Computed values

MoO6Sr2Zn [Fm-3m] by PBEsol → ρ_calc 5.830 g cm⁻³, average nearest-neighbor distance 2.096 Å, lattice parameter a 7.899 Å, mean distance between the zinc site and the 6 closest atoms 2.045 Å
sodium hexafluoroarsenate(V) [Fm-3m] by PBEsol → ρ_calc 2.646 g cm⁻³, average nearest-neighbor distance 1.816 Å, lattice parameter a 8.103 Å, mean distance between the arsenic site and the 6 closest atoms 1.747 Å
ClF2NTi2 [Pmmm] by PBEsol → ρ_calc 3.836 g cm⁻³, average nearest-neighbor distance 2.066 Å, lattice parameter a 3.035 Å, b-axis length 3.890 Å, c lattice constant 6.716 Å, mean distance between the chlorine site and the 4 closest atoms 2.573 Å
S10Ta3V [Cm] by PBEsol → ρ_calc 4.421 g cm⁻³, average nearest-neighbor distance 2.264 Å, lattice parameter a 11.75 Å, b-axis length 6.263 Å, c lattice constant 10.50 Å, conventional unit-cell parameter β 117.3 °
AlCa2O6Ta [P4/mmm] by PBE → ρ_calc 5.415 g cm⁻³, average nearest-neighbor distance 2.050 Å, lattice parameter a 3.896 Å, c lattice constant 7.760 Å, mean distance between the aluminum site and the 6 closest atoms 1.936 Å
InAlN2 [P-6m2] by PBEsol → ρ_calc 5.601 g cm⁻³, average nearest-neighbor distance 2.053 Å, lattice parameter a 3.555 Å, c lattice constant 4.600 Å, mean distance between the indium site and the 3 closest atoms 2.053 Å
HfNbO6Sr2 [P4/mmm] by LDA → ρ_calc 6.902 g cm⁻³, average nearest-neighbor distance 2.168 Å, lattice parameter a 5.695 Å, c lattice constant 4.025 Å, mean distance between the hafnium site and the 6 closest atoms 2.029 Å
TaNbP2 [Pmm2] by PBEsol → ρ_calc 8.976 g cm⁻³, average nearest-neighbor distance 2.520 Å, lattice parameter a 3.286 Å, b-axis length 3.319 Å, c lattice constant 5.697 Å, mean distance between the phosphorus site and the 6 closest atoms 2.521 Å
Ge2Se3Sn [P3m1] by PBEsol → ρ_calc 5.981 g cm⁻³, average nearest-neighbor distance 2.751 Å, lattice parameter a 4.005 Å, c lattice constant 10.01 Å, average Se-site bond length (first coordination sphere) 2.814 Å
Ba2NbO6Sn [P4/mmm] by PBEsol → ρ_calc 6.841 g cm⁻³, average nearest-neighbor distance 2.207 Å, lattice parameter a 4.132 Å, c lattice constant 8.279 Å, mean distance between the tin site and the 6 closest atoms 2.101 Å
Sc2InN3 [C2/m], C2/m order with 50% unlike pairs by PBE → ρ_calc 5.666 g cm⁻³, average nearest-neighbor distance 2.257 Å, lattice parameter a 16.79 Å, b-axis length 3.245 Å, c lattice constant 5.621 Å, conventional unit-cell parameter β 109.1 °
BaCaH4 [P-6m2] by LDA → ρ_calc 3.739 g cm⁻³, average nearest-neighbor distance 2.430 Å, lattice parameter a 4.084 Å, c lattice constant 5.578 Å, mean distance between the barium site and the 3 closest atoms 2.358 Å